Q: What does r²SCAN+rVV10 give for CsLa3CBr6 (space group C2/m, no. 12)?
A: The hole effective mass at 21° from the a axis is 0.29 mₑ and the hole effective mass at 21° from the normal to the ab plane is 0.43 mₑ.

Task: estimate the r2SCAN meta-GGA result for Ni2IrZn (space group Pmm2).
Answer: interband ε2 at 0.5 eV 99, interband ε2 at 0.75 eV 58, interband ε2 at 1 eV 57, interband ε2 at 1.25 eV 45, interband ε2 at 1.5 eV 32 and interband ε2 at 2 eV 23

Q: What does r2SCAN meta-GGA give for Ti4PN2S (space group P-6m2, no. 187)?
A: The 400–700 nm absorption cross section per volume of a sphere in water in the small-particle limit is 18 μm²/μm³ and the 700–1350 nm absorption cross section per volume of a sphere in water in the small-particle limit is 4.6 μm²/μm³.

Task: estimate the HSE06 hybrid DFT result for Cs2AmF8 (space group I4/mmm, no. 139).
Answer: calculated band gap 2.48 eV

Task: estimate the r²SCAN+rVV10 result for ordered Ba0.25Sr0.75Cu (space group P3m1, no. 156).
Answer: reflectivity (450 nm) 43 %, reflectivity (550 nm) 61 %, reflectivity (633 nm) 69 % and reflectivity (650 nm) 70 %

Q: What does r2SCAN meta-GGA give for La2Ag3InAl4 (space group P-4m2, no. 115)?
A: The spectral width of the indefinite-permittivity range is 0.00 eV and the avg. Im ε_inter for λ from 800 to 2500 nm is 25.

Q: What does r²SCAN+rVV10 give for La4GaSbO (space group Cmcm, no. 63)?
A: The total spin magnetic moment with spin-orbit coupling is 1.35 μB per formula unit.

Q: What does r2SCAN meta-GGA give for FeCo2 (space group P-3m1)?
A: The perceptual lightness L* is 77, the CIELAB a* is 3, the yellowness (b*) is 2 and the chroma C* is 4.

Task: estimate the r²SCAN+rVV10 result for MgCdMnTe3 (space group P3m1, no. 156).
Answer: cadmium 4d occupation number per atom 10, band center ε_4d − E_VBM of occupied Cd states -8.17 eV, manganese 3d occupation number per atom 5.3, band center ε_3d − E_VBM of occupied Mn states -2.93 eV, tellurium 5s occupation number per atom 1.9 and band center ε_5s − E_VBM of occupied Te states -10.63 eV

Task: estimate the r2SCAN meta-GGA result for KAgZrSeS2 (space group P21/m).
Answer: formation enthalpy -1.36 eV per atom

Q: What does r²SCAN+rVV10 give for K3UV2Se6 (space group C2/m)?
A: The mh at 8° to the (100) plane normal is 3.5 mₑ, the hole effective mass along b is 3.5 mₑ and the effective mass of holes at 8° to the c-axis is 9.9 mₑ.

Task: estimate the r²SCAN+U result for CoPdRh2O6 (space group Cmmm, no. 65).
Answer: unscreened Drude plasma energy 1.70 eV, minimum unscreened plasma energy over polarizations 1.26 eV, ħω of the lowest plasmon 9.57 eV, solar absorptance of an opaque sample 69 %, fraction of daylight transmitted by a 10-nm-thick film 59 % and spectral width of the indefinite-permittivity range 0.00 eV

Task: estimate the r2SCAN meta-GGA result for PdAu3Sn6 (space group P3m1, no. 156).
Answer: B0 83 GPa

Q: What does r2SCAN meta-GGA give for MgRuP (space group P-62m, no. 189)?
A: The abs(CQ) for Ru is 98.7 MHz and the highest ν_NQR(Ru) is 28.6 MHz.

Task: estimate the r2SCAN meta-GGA result for BaHfCuAs3 (space group Cmcm).
Answer: average Bader volume of Ba 28.2 Å3, average Bader volume of Hf 14.3 Å3, average Bader volume of Cu 13.6 Å3 and average Bader volume of As 29.4 Å3

Task: estimate the r2SCAN meta-GGA result for BaCaPdSi3 (space group Fmmm, no. 69).
Answer: formation enthalpy -0.64 eV per atom